Calculated properties

Q: What does r2SCAN+rVV10 give for the reaction Sr-O + H2 → Sr-H + H-O of one molecule with one Sr-O bond in amorphous SrTiO3 (at one 2.55 Å bond picked for a low transition state, with the attacked Sr bonded to 8 O, and the leaving O to 2 Ti and 2 Sr at angles of 99°, 118° and 155° to the bond, before the molecule comes) (remark: a learned potential made the glass)?
A: The Bader charge of the attacked Sr is 1.65 e and the Bader charge of the leaving O is -1.32 e.